Sr8PdAu2 [C2/m]
functional: r2SCAN
(ρλ)_max (worst transport axis): 52.9 ×10⁻¹⁶ Ω m²

tetragonal Zn3Fe4 [I4/mmm, #139]
functional: r2SCAN
(ρλ)_max (worst transport axis): 46.1 ×10⁻¹⁶ Ω m²

monoclinic Ga5Cu2Sc5 [C2/m, #12]
functional: r2SCAN
(ρλ)_max (worst transport axis): 24.8 ×10⁻¹⁶ Ω m²

monoclinic NbTiNaSe4 [Cm, #8]
functional: r2SCAN
(ρλ)_max (worst transport axis): 960 ×10⁻¹⁶ Ω m²